Q: What does HISS give for a Si dangling bond (backed by two Si and one O) near the interface of HfO2/SiO2 on Si(001) (0.6 Å into the Si from interface 1, the upper (001) face of Si against SiO2, total charge +1, reaction: Si-H + H on an anion → bare Si + H2) (remark: one path at one site in one model; the same calculation in HSE06 missed its lab check)?
A: The energy of the initial state relative to the neutral dangling bond alone, H2 in the gas and a hole at the valence edge of Si is -0.64 eV, the energy of the transition state relative to the neutral dangling bond alone, H2 in the gas and a hole at the valence edge of Si is -0.28 eV and the energy of the final state relative to the neutral dangling bond alone, H2 in the gas and a hole at the valence edge of Si is -0.47 eV.

Task: estimate the HISS result for a Si dangling bond backed by two O and one Si near the SiO2/Si(110) interface (1.4 Å into the amorphous SiO2 from interface 1, total charge +1, reaction: Si-H + H in a bond of the channel → bare Si + H2) (remark: one path at one site in one model; the same calculation in HSE06 missed its lab check).
Answer: energy of the initial state relative to the neutral dangling bond alone, H2 in the gas and a hole at the valence edge of Si -1.12 eV, energy of the transition state relative to the neutral dangling bond alone, H2 in the gas and a hole at the valence edge of Si 0.52 eV and energy of the final state relative to the neutral dangling bond alone, H2 in the gas and a hole at the valence edge of Si -0.86 eV